Computed values

## CsNaPH (P3m1), under an applied pressure of 1 GPa
PBEsol+D4 results
static dielectric constant ε_0: 9.6

## Al₅Sb₃Se₃ (Pmm2)
DFT (PBEsol) results
remark: doubtful
static dielectric constant ε_0: 11.1

## rhombohedral C3S (R3m)
DFT (PBEsol) results
static dielectric constant ε_0: 10.2

## Zn₃Be₃Se₅Te (P3m1)
DFT (PBEsol) results
static dielectric constant ε_0: 9.3